Simulation summary

dimerized Si(100) (2×1) carrying 3.4 I atoms/nm² on former H sites of an adlayer of one H per dimer atom, recoil ejection of I from the surface, kick along the outward normal to the I atom, which has 1 I-Si bond to the surface and is outermost, 1.18 nm² cell at 0 K, one trajectory after a recoil of 4.355 eV by r²SCAN molecular dynamics → backward pull on the I atom 20.59 fs into the trajectory 1.86 eV/Å, backward pull on the I atom 42.59 fs into the trajectory 2.00 eV/Å, backward pull on the I atom 71.19 fs into the trajectory 1.84 eV/Å, backward pull on the I atom 106.39 fs into the trajectory 1.34 eV/Å, backward pull on the I atom 152.59 fs into the trajectory 0.43 eV/Å